We ran rVV10 on an O_{i}^0 center in AlB5N6 in Cm (36-site supercell) and found that its maximum host-atom displacement Δr_max is 0.842 Å.